Crystal	Symmetry	Method	Result
monoclinic Cl8 Cu1 Fe2	C2/m	r²SCAN+U+rVV10 shifted to the HSE06 gap	n∞ 1.90; high-frequency dielectric constant 3.60; n(589 nm) 1.98; Δn (long-wavelength limit) 0.187; birefringence at 589 nm 0.244; direct absorption onset at α = 1 μm⁻¹ 2.77 eV
Ag2ZnSnCl6	R3	r²SCAN shifted to the HSE06 gap	n∞ 2.04; high-frequency dielectric constant 4.17; n(589 nm) 2.12; Δn (long-wavelength limit) 0.023; birefringence at 589 nm 0.026; Abbe value 19
BeSnSb2	I-42d	r²SCAN+rVV10 shifted to the HSE06 gap	n∞ 3.62; high-frequency dielectric constant 13.1; n(589 nm) 4.91; Δn (long-wavelength limit) 0.180; birefringence at 589 nm 0.877; direct absorption onset at α = 1 μm⁻¹ 1.61 eV
BaB2O3(OH)2	P2/c	r²SCAN shifted to the HSE06 gap	n∞ 1.66; high-frequency dielectric constant 2.77; n(589 nm) 1.68; Δn (long-wavelength limit) 0.021; birefringence at 589 nm 0.021; Abbe value 80
monoclinic C₈H₄B₂S₆	P2₁/c	r²SCAN+rVV10 shifted to the HSE06 gap	n∞ 2.07; high-frequency dielectric constant 4.29; n(589 nm) 2.19; Δn (long-wavelength limit) 0.608; birefringence at 589 nm 0.756; Abbe value 9.7
triclinic C₁₆H₁₄O₄	P-1	r²SCAN+rVV10 shifted to the HSE06 gap	n∞ 1.84; high-frequency dielectric constant 3.39; n(589 nm) 1.96; Δn (long-wavelength limit) 0.371; birefringence at 589 nm 0.569; Abbe value 5.3
α-BaZn₂P₂	-	r²SCAN shifted to the HSE06 gap	n∞ 3.24; high-frequency dielectric constant 10.5; n(589 nm) 3.85; Δn (long-wavelength limit) 0.123; birefringence at 589 nm 0.369; direct absorption onset at α = 1 μm⁻¹ 1.75 eV
TlNpVO6	C2	r²SCAN shifted to the HSE06 gap	n∞ 1.93; high-frequency dielectric constant 3.71; n(589 nm) 1.97; Δn (long-wavelength limit) 0.152; birefringence at 589 nm 0.152; Abbe value 27
AgP10	P-1	r²SCAN+rVV10 shifted to the HSE06 gap	n∞ 3.03; high-frequency dielectric constant 9.21; n(589 nm) 3.52; Δn (long-wavelength limit) 0.447; birefringence at 589 nm 0.851; direct absorption onset at α = 1 μm⁻¹ 1.89 eV
monoclinic As1 Ba3 P1	P2₁/c	r²SCAN+rVV10 shifted to the HSE06 gap	n∞ 2.91; high-frequency dielectric constant 8.46; n(589 nm) 3.49; Δn (long-wavelength limit) 0.088; birefringence at 589 nm 0.668; direct absorption onset at α = 1 μm⁻¹ 1.21 eV
SrCaCrF7	Pnma	r²SCAN+U shifted to the HSE06 gap	n∞ 1.47; high-frequency dielectric constant 2.17; n(589 nm) 1.48; Δn (long-wavelength limit) 0.022; birefringence at 589 nm 0.023; Abbe value 84
Rb5TaTl2As4	Pnma	r²SCAN+rVV10 shifted to the HSE06 gap	n∞ 2.65; high-frequency dielectric constant 7.04; n(589 nm) 3.46; Δn (long-wavelength limit) 0.144; birefringence at 589 nm 0.573; direct absorption onset at α = 1 μm⁻¹ 2.14 eV
rhombohedral Lu2 Ni1 O6 Ti1	R-3	r²SCAN+U shifted to the HSE06 gap	n∞ 2.14; high-frequency dielectric constant 4.58; n(589 nm) 2.19; Δn (long-wavelength limit) 0.014; birefringence at 589 nm 0.011; Abbe value 29
cubic Ga1 O6 Ru1 Sr2	Fm-3m	r²SCAN shifted to the HSE06 gap	n∞ 2.35; high-frequency dielectric constant 5.51; n(589 nm) 2.56; direct absorption onset at α = 1 μm⁻¹ 2.82 eV; calculated absorption onset relative to the band gap 0.68 eV; direct absorption onset at α = 10 μm⁻¹ 2.92 eV
monoclinic Cr1 O6 Ru1 Sr2	C2/m	r²SCAN+U shifted to the HSE06 gap	n∞ 2.58; high-frequency dielectric constant 6.68; n(589 nm) 3.08; Δn (long-wavelength limit) 0.011; birefringence at 589 nm 0.022; direct absorption onset at α = 1 μm⁻¹ 2.30 eV
Ra2Cd(PO4)(P2O7)	Imm2	r²SCAN shifted to the HSE06 gap	n∞ 1.76; high-frequency dielectric constant 3.08; n(589 nm) 1.47; Δn (long-wavelength limit) 0.083; birefringence at 589 nm 0.350; direct absorption onset at α = 1 μm⁻¹ 1.81 eV